Simulation summary

ZnIrSbS2 [Pca21]
functional: HSE06
calculated bandgap: 2.26 eV

ScIr3B (scandium iridium boride) [P63/mmc, no. 194]
functional: Meep, on r²SCAN
ER of the wire-grid polarizer (WGP) at 365 nm: 29.2 dB
wire grid polarizer transmission (365 nm): 66 %

HfTaWB2 [P42/mnm]
functional: r²SCAN, harmonic
maximum phonon frequency (r2SCAN): 628 cm⁻¹
softest cell-doubling zone-boundary phonon in r2SCAN (imaginary frequencies given as negative): 88 cm⁻¹
top-to-bottom frequency ratio of the lowest-lying gap in the r2SCAN phonon spectrum (set to 1 in the absence of a gap): 2.18

Lu3HfN4 [Cmmm], spin-orbit: if heavy
functional: the Boltzmann equation for a metal (on r²SCAN's electron-phonon coupling, with PBEsol's spin-orbit correction)
phonon contribution to the electrical resistivity at room temperature: 12.58 uOhm cm
r2SCAN electron-phonon resistivity at room temperature in the lowest-resistivity direction, including any SOC correction: 12.46 uOhm cm
resistivity anisotropy ρ_max/ρ_min (r2SCAN, with any spin-orbit correction): 1.02
electronic mean free path ℓ at room temperature from r²SCAN, with any spin–orbit coupling correction included: 15.0 nm
τ_Drude (300 K, r2SCAN, SOC-corrected where applicable): 14.5 fs
r2SCAN resistivity of a square wire of width 8 nm at room temperature, including any spin-orbit correction: 28.8 uOhm cm

NaB5C10N5 [Cm, no. 8]
functional: r2SCAN
heat of formation: -0.63 eV/atom

cubic perovskite barium tin oxide, temperature: 300
functional: Boltzmann equation in the hybrid HSE06
average lattice thermal conductivity at room temperature (HSE06): 8 W/m·K
κL along the lowest-κ direction at room temperature (HSE06, BTE): 8.01 W/m·K
ratio of maximum to minimum directional lattice thermal conductivity at room temperature from the Boltzmann transport equation with HSE06: 1.00
average phonon linewidth-to-frequency ratio at room temperature from the Boltzmann transport equation with HSE06: 2.39 %
relative weight of the Wigner coherence term in κ_lat at room temperature (BTE with the HSE06 hybrid functional): 3.64 %
measured: thermal conductivity 9.7 W/(m K) (cubic, ceramic, 298 K, about 95% dense, laser flash)

β-tungsten monoboride, spin-orbit: if heavy
functional: Eliashberg theory (on r²SCAN's linear response, with PBEsol's spin-orbit correction)
intrinsic coherence length ξ0 (r²SCAN, SOC-corrected where applicable): 92 nm
relative spread of the superconducting gap over the Fermi surface (r2SCAN, with any SOC correction): 47 %
λ⟨ω²⟩ (r2SCAN, with any SOC correction): 901 meV²

PbZnO2 [Pbca]
functional: HSE06
magnetic moment: 0.00 Bohr magnetons per atom